Simulation summary

HSE03 run on ordered YSc₀.₅Al₀.₅N₂ (I4/mmm) finished: calculated E_gap = 1.32 eV
rSCAN run on WCoSi (Amm2), -1.6% uniaxial strain along [010] finished: calculated E_gap = 0.00 eV
r2SCAN run on ordered HfTa₀.₅Nb₀.₅C₂ (C2/m), applied [010]–[100] shear of +2.25% finished: calculated E_gap = 0.00 eV
HSE03 run on ordered In₀.₅Al₀.₅N (P4/mmm) finished: calculated E_gap = 2.21 eV [experiment: In0.5Al0.5N (alloy, wurtzite, P63mc): optical gap 2.56 eV (film, sputtered on sapphire, degenerate n-type 10^20-10^21 cm-3, Burstein-Moss shifted)]